Computed values

MACE-MPA-0 (machine-learned potential) run on ordered ZnSe0.5Te0.5 [P3m1], under 6 GPa pressure finished: lowest optical phonon at the zone centre (negative if imaginary) = 40.57 cm⁻¹
DFT (PBE) run on Sn5S2Se3 [R-3m], -3% uniaxial strain along [100], other dimensions held finished: energy relative to the unstrained cell = 6.941 meV/atom, uniaxial stress, positive in tension = -2.849 GPa
SCAN run on GeZrSnS6 [P3m1], on the lattice of HfZrSnS6 finished: density of states within about 0.2 eV of the Fermi level = 0.527 states/eV per atom
PET-OMAD-S (machine-learned potential) run on ordered Zr0.5Ti0.5Si [Pmmn] finished: lowest optical phonon at the zone centre (negative if imaginary) = -77.72 cm⁻¹
DFT (PBE) run on Ta2ScLuO8 [P2], ε_biax = +1.6% in the (001) plane (remark: doubtful) finished: energy relative to the unstrained cell = 4.973 meV/atom
r2SCAN+D3(BJ) run on Al8Te4Se3S [P3m1], ε_biax = -3.6% in the (0001) plane finished: hole mass (harmonic mean over directions) = 0.318 m_e, energy relative to the unstrained cell = 26.19 meV/atom, mean in-plane stress, positive in tension = -4.464 GPa
DFT (PBE) run on Ge5Si9 [R3m], ε_biax = -3% in the (10-10) plane finished: energy relative to the unstrained cell = 22.76 meV/atom, mean in-plane stress, positive in tension = -5.842 GPa
DFT (PBE) run on WMoS2Se2 [P-6m2] (remark: doubtful: it includes the strain energy of another functional's geometry) finished: formation energy = -0.73 eV/atom
DFT (PBEsol) run on CrFePt2P2 [P-62m] finished: density of states within about 0.4 eV of the Fermi level = 0.627 states/eV per atom, spin polarisation near the Fermi level = -32.08 %, largest spin moment on one atom = 2.519 μB
SevenNet-l3i5 (machine-learned potential) run on Al3Ga3Ni2Pt2 [Pm], ε_biax = +3% in the (001) plane finished: volume = 15.7 Å³/atom
revPBE+U run on CrCd2O4 [I4/mmm] finished: net magnetic moment = 0.29 μB/atom
r2SCAN meta-GGA run on La4N3F3 [P2/m] finished: calculated band gap = 1.29 eV
DFT (PBE) run on tetragonal GeO2, ε_biax = +0.5% in the (001) plane finished: mean electron effective mass = 0.23 m_e
rev-vdW-DF2 run on NbWO4 [P-3m1] finished: formation energy = -2.23 eV/atom
DFT (PBE) run on rock-salt TaC [Fm-3m], -2% biaxial strain in the (001) plane finished: lowest optical phonon at the zone centre (negative if imaginary) = 512.2 cm⁻¹
r2SCAN meta-GGA run on Al2Ga3InAs6 [P3m1], ε_biax = +0.5% in the (11-20) plane finished: volume = 23.9 Å³/atom